We ran HSEsol on ordered AlP0.5As0.25Sb0.25 (space group Pm) and found that its theoretical band gap is 1.28 eV.

We ran HSE06 on ordered In0.5Ga0.5As (space group P3m1) and found that its theoretical band gap is 0.44 eV. As measured, In0.5Ga0.5As (alloy, F-43m) has a band gap of 0.72 eV (polycrystal, 300 K, direct, n = 5e16 to 2.5e18 cm-3, photoconductivity).

When rock-salt KBr (space group Fm-3m) is calculated with GW (G₀W₀@PBE), the theoretical band gap is 7.02 eV. When it is measured, the band gap is 7.5 eV (NaCl structure, approximate value).

When LuY3La2O9 (space group Cm) (-3% (100) biaxial strain, out-of-plane dimension fixed) is calculated with PBE, the theoretical band gap is 3.63 eV.

When Sc2In3B3N8 (space group Pm) is calculated with HSE06, the theoretical band gap is 1.95 eV.

When GeSi5N8 (space group I-4) (+1.5% biaxial strain in the (001) plane) is calculated with GFN1-xTB (tight binding), the theoretical band gap is 4.58 eV.

We ran RPBE on Zr2SiGeO8 (space group Pmmm) (-1.5% biaxial strain in the (010) plane, other dimensions held) and found that its theoretical band gap is 1.66 eV.

When a nanosheet of TiPbTe3 is calculated with HSEsol, the theoretical band gap is 0.00 eV.

When rock-salt lead monotelluride (space group Fm-3m) is calculated with PBE0, the theoretical band gap is 1.78 eV. Experiment gives it a band gap of 0.31 eV (cubic, 298 K).

We ran PBE+U on Co2Mn3O5 (space group R-3m) and found that its theoretical band gap is 0.00 eV.

When CGSe (space group P4/mmm) is calculated with r2SCAN, the theoretical band gap is 0.00 eV. Measurements on CuGaSe2 (chalcopyrite, I-42d) find a band gap of 1.68 eV.

When cinnabar-type mercury(II) telluride (at p = 2 GPa) is calculated with PBEsol, the theoretical band gap is 0.25 eV. As measured, HgTe (phase not stated) at ambient pressure has a band gap of 0.0 eV (zero-gap material).